La-Mg-Al compound LaMgAl4 (space group No. 191), (10-11) facet by r2SCAN → work function φ 3.57 eV
CaBi2Nb2O9 (space group Cmc21) by r2SCAN → net magnetic moment μ 0.00 μ_B/atom
Ti8O9 (space group C2/m), no spin by r2SCAN → volume 9.8 Å^3/atom
KCu3Te2 (potassium copper telluride) (space group No. 12) by r²SCANh → net magnetic moment μ 0.00 μ_B/atom
Co-Ga compound Co3Ga4 (space group No. 166) by r2SCAN → incompressibility 142 GPa
Sc3Ir2In3 (space group P-62m), (10-10) surface by r2SCAN → work function φ 3.92 eV
Lu3AlO6 (lutetium aluminum oxide) (space group No. 148) by HSE06 → theoretical Eg 6.08 eV
Nb2Si (niobium silicide) (space group No. 140) by r²SCAN+rVV10 → mass density 7.31 g/cc, energy relative to the most stable decomposition products 25 meV/atom, cohesive energy 6.76 eV per atom, N(EF) 0.59 per eV per atom